Calculated properties

r2SCAN+rVV10 gives the band of the bend of CH bonded to two C and Ru (the 3rd highest in wavenumber of 3 such; 5 modes per cell) at the reacting site before the step O-Ru(EtCp)* + N2H4 → O-Ru(NHNH2)* + EtCpH (earlier: Ru(EtCp)(dmpd) binds at O-H and loses dmpd as Hdmpd; dmpd = 2,4-dimethylpentadienyl) on α-cristobalite SiO2(101) surface with 4.9 single silanol groups per nm² (1.6 nm² cell) (remark: not checked against measurements) an infrared band strength per cell for out-of-plane polarisation of 45 km/mol.
DFT-PBEsol gives the band of the bend of SiH bonded to three Si (4 modes per cell) at the reacting site after the step Br* + H* → HBr(g) (at two bonded surface atoms (Ge-Br and Ge-H)) on (110)-oriented silicon with hydrogen surface termination outside the reaction site (1.3 nm² cell) (remark: not checked against measurements; the product may have lower forms; rough, from few k-points) an IR intensity per cell summed over both in-plane directions of 1200 km/mol.